Calculated properties

Calculations on atomic I on mixed-terminated (Co/Si) CoSi(100) precovered with 3.4 CO species per nm² (supercell area of 1.17 nm²) with rev-vdW-DF2 yield a minimum adsorbate–surface I–Co distance of 2.64 angstrom and a minimum adsorbate–surface I–Si distance of 2.67 angstrom.